Calculated properties

## TiSiO4 (P2)
SCAN results
remark: doubtful: it includes the strain energy of another functional's geometry
ΔEf: -3.2 eV atom⁻¹

## SnGeTe2 (Cm), (010) surface, 4.3 Å film
HSE06 results
calculated min. direct gap: 1.042 eV

## Ta6C2N (P312)
SCAN results
density of electronic states g(E) within roughly 0.4 eV on either side of the Fermi level: 0.313 states/eV per atom

## Ta2TiC3 (P-3m1), (10-10) surface, 5.4 Å film
PBEsol results
E_vac − EF: 4.5 eV

## BaSeS3 (P21/m)
HSE06@PBE results
calculated bandgap energy: 1.8 eV

## Pd(110), 8.4 Å thick layer
PBE results
density of electronic states g(E) within roughly 0.2 eV on either side of the Fermi level: 2.437 states/eV per atom

## anti-K2NiF4-type Ca4Bi2O
r2SCAN results
direction-averaged hole mass mh (harmonic mean): 0.230 m₀

## CaSeO4 (P6222)
HSE06@PBE results
calculated widest DOS gap near the Fermi level EF: 5.725 eV
calculated HOMO-LUMO energy gap ΔEHL: 5.725 eV